Computed values

When the reaction O-[C6H15Si]* + MoCl5 → O-MoCl4* + [C6H15Si]Cl at a full inhibitor layer of butyl(dimethylamino)dimethylsilane (bound by SiMe2(nBu)(NMe2) + H* → SiC6H15* + C2H7N; 2.1 per nm²), less one molecule per cell, on a-SiO2 with an OH site density of 4.1 sites/nm² (in-plane cell area 1.45 nm², pressure of the gas 10 Pa) is calculated with transition-state theory on r2SCAN+rVV10 (remark: not checked against measurements; one patch of a glass that a learned potential made; the slab has a lower form; with estimated vibrations), the base-10 logarithm of the per-site net rate in s⁻¹ at 250 °C, assuming no competing reactions is -14.7, the base-10 logarithm of the per-site net rate in s⁻¹ at 400 °C, assuming no competing reactions is -11.7 and the base-10 logarithm of the per-site net rate in s⁻¹ at 550 °C, assuming no competing reactions is -9.8.
When the reaction [C5H14NSi]* + HfCl4 → Cl* + [C5H14NSi]HfCl3* at a full inhibitor layer of (dimethylamino)trimethylsilane (bound by SiMe3(NMe2) → SiC5H14N* + ½ H2; 2.0 per nm²) on bare (110) face of molybdenum (in-plane cell area 1.54 nm², pressure of the gas 10 Pa) is calculated with transition-state theory on optB88-vdW//r2SCAN+rVV10 (remark: not checked against measurements; the product can fall back, so it assumes a further step that takes 1 s; with estimated vibrations), the base-10 logarithm of the per-site net rate in s⁻¹ at 150 °C, assuming no competing reactions is -14.2, the base-10 logarithm of the per-site net rate in s⁻¹ at 250 °C, assuming no competing reactions is -14.1 and the base-10 logarithm of the per-site net rate in s⁻¹ at 350 °C, assuming no competing reactions is -13.9.
We ran transition-state theory on r2SCAN+rVV10 on the reaction Ru(tmm)(CO)3 → Ru(tmm)(CO)2* + CO* (Ru(tmm)(CO)3 = tricarbonyl(trimethylenemethane)ruthenium) at a full inhibitor layer of butylamine (bound by BuNH2 → C4H10N* + ½ H2; 2.5 per nm²), less one molecule per cell, on bare Ru(0001) (1.57 nm² cell, gas at 10 Pa) (remark: not checked against measurements; the product can fall back, so it assumes a further step that takes 1 s; with estimated vibrations) and found that its base-10 logarithm of the per-site net rate in s⁻¹ at 150 °C, assuming no competing reactions is 1.6, its base-10 logarithm of the per-site net rate in s⁻¹ at 250 °C, assuming no competing reactions is 1.3 and its base-10 logarithm of the per-site net rate in s⁻¹ at 350 °C, assuming no competing reactions is 1.1.
We ran transition-state theory on optB88-vdW//r2SCAN+rVV10 on the reaction N-H* + Ru(EtCp)2 → N-Ru(EtCp)* + EtCpH (Ru(EtCp)2 = bis(ethylcyclopentadienyl)ruthenium) at a full inhibitor layer of dichlorodimethylsilane (bound by SiMe2Cl2 + H* → SiC2H6Cl* + HCl; 2.6 per nm²), less one molecule per cell, on amorphous Si3N4 film surface with NH2 and NH site densities of 4.3 and 4.3 nm⁻², respectively (in-plane cell area 1.16 nm², pressure of the gas 10 Pa) (remark: not checked against measurements; its edge-sharing tetrahedra may be unusually reactive; one patch of a glass that a learned potential made; the slab has a lower form; with estimated vibrations) and found that its base-10 logarithm of the per-site net rate in s⁻¹ at 150 °C, assuming no competing reactions is -19.0, its base-10 logarithm of the per-site net rate in s⁻¹ at 250 °C, assuming no competing reactions is -15.7 and its base-10 logarithm of the per-site net rate in s⁻¹ at 350 °C, assuming no competing reactions is -13.4.
We ran transition-state theory on rev-vdW-DF2//r2SCAN+rVV10 on the reaction HfCp(OMe)3 → C8H13HfO3* + H* (by C-H scission; HfCp(OMe)3 = (cyclopentadienyl)trimethoxohafnium) at a full inhibitor layer of (dimethylamino)trimethylsilane (bound by SiMe3(NMe2) → SiC5H14N* + ½ H2; 2.0 per nm²) on bare (110) face of tungsten (in-plane cell area 1.48 nm², pressure of the gas 10 Pa) (remark: not checked against measurements; assumes that the H is carried off; the inhibitors move aside, over an unknown barrier; with estimated vibrations) and found that its base-10 logarithm of the per-site net rate in s⁻¹ at 150 °C, assuming no competing reactions is -11.2, its base-10 logarithm of the per-site net rate in s⁻¹ at 250 °C, assuming no competing reactions is -10.5 and its base-10 logarithm of the per-site net rate in s⁻¹ at 350 °C, assuming no competing reactions is -10.0.
When the reaction aniline → NHPh* + H* (by N-H scission) on aminated monoclinic HfO2(001) surface with 3.8 NH2 and 3.8 OH groups per nm² (all in bridging sites) (in-plane cell area 1.06 nm², pressure of the gas 10 Pa) is calculated with transition-state theory on HSE06-D3(BJ)//r2SCAN+rVV10 (remark: r2SCAN+rVV10 missed its lab check on sticking probabilities; the product can fall back, so it assumes a further step that takes 1 s; the slab has a lower form; with estimated vibrations), the base-10 logarithm of the per-site net rate in s⁻¹ at 150 °C, assuming no competing reactions is -7.3, the base-10 logarithm of the per-site net rate in s⁻¹ at 250 °C, assuming no competing reactions is -8.5, the base-10 logarithm of the per-site net rate in s⁻¹ at 350 °C, assuming no competing reactions is -9.4 and the base-10 logarithm of the per-site net rate in s⁻¹ at 450 °C, assuming no competing reactions is -10.0.
We ran transition-state theory on r2SCAN+rVV10 on the reaction O-H* + MoOCl4 → O-MoOCl3* + HCl at a full inhibitor layer of acetic acid (bound by AcOH + OH* → C2H3O2* + H2O; 5.4 per nm²) on a-Al2O3 with an OH site density of 7.2 sites/nm² (in-plane cell area 1.11 nm², pressure of the gas 10 Pa) (remark: not checked against measurements; one patch of a glass that a learned potential made; the reference layer relaxed to a lower form; the slab has a lower form; with estimated vibrations) and found that its base-10 logarithm of the per-site net rate in s⁻¹ at 250 °C, assuming no competing reactions is -19.9, its base-10 logarithm of the per-site net rate in s⁻¹ at 400 °C, assuming no competing reactions is -15.6 and its base-10 logarithm of the per-site net rate in s⁻¹ at 550 °C, assuming no competing reactions is -12.8.
When the reaction O-H* + Hf(OiPr)4 → O-Hf(OiPr)3* + iPrOH (Hf(OiPr)4 = tetraisopropoxohafnium) on a-TiO2 with an OH site density of 4.1 sites/nm² (in-plane cell area 1.46 nm², pressure of the gas 10 Pa) is calculated with transition-state theory on ωB97M-V//r2SCAN+rVV10 (remark: r2SCAN+rVV10 missed its lab check on sticking probabilities; includes a surface proton's move; no saddle was found; one patch of a glass that a learned potential made; the path is probably at a poor site), the base-10 logarithm of the per-site net rate in s⁻¹ at 150 °C, assuming no competing reactions is 1.2, the base-10 logarithm of the per-site net rate in s⁻¹ at 250 °C, assuming no competing reactions is 4.0, the base-10 logarithm of the per-site net rate in s⁻¹ at 350 °C, assuming no competing reactions is 4.0 and the base-10 logarithm of the per-site net rate in s⁻¹ at 450 °C, assuming no competing reactions is 4.0.
When the reaction SiH2I2 → SiH2I* + I* at a full inhibitor layer of butanethiol (bound by BuSH → C4H9S* + ½ H2; 5.6 per nm²), less one molecule per cell, on clean TiN(100) (in-plane cell area 1.78 nm², pressure of the gas 10 Pa) is calculated with transition-state theory on r2SCAN+rVV10 (remark: not checked against measurements; from a constrained structure, not a true saddle; the product can fall back, so it assumes a further step that takes 1 s; the reference layer relaxed to a lower form; the top may be a constrained point on the way into the layer; with estimated vibrations), the base-10 logarithm of the per-site net rate in s⁻¹ at 250 °C, assuming no competing reactions is -7.7, the base-10 logarithm of the per-site net rate in s⁻¹ at 400 °C, assuming no competing reactions is -8.9 and the base-10 logarithm of the per-site net rate in s⁻¹ at 550 °C, assuming no competing reactions is -9.6.